Computed values

Cd5Zn3Se6Te2 [R3m]; r²SCAN; ΔE_f: -0.69 eV per atom
trigonal Ba2MnO2SSeZn [No. 156], spins ferromagnetic; r²SCAN; largest on-site spin moment: 4.373 μ_B
Sc6TeO12 [R-3]; SOGGA11 (remark: doubtful); hole effective mass m_h* harmonically averaged over directions: 6.608 mₑ
LiN3 [R-3m], +3.38% shear strain between [0001] and [1-100]; LDA; energy relative to the unstrained structure: -0.967 meV per atom; shear stress: -0.837 GPa